We ran GFN1-xTB (tight binding) on zinc-blende Si0.5Ge0.5 (+2% uniaxial strain along [001]) and found that its E(ε) − E(0) is 2.264 meV per atom and its uniaxial stress (tension positive) is 1.586 GPa.
When MnFeCo3Pt3 [P4mm, #99] is calculated with SCAN, the D(E) averaged from about 0.2 eV below to about 0.2 eV above EF is 0.744 states/eV per atom, the spin polarisation in the vicinity of the Fermi level is -47.83 % and the largest single-site spin moment (m_max) is 3.558 μB.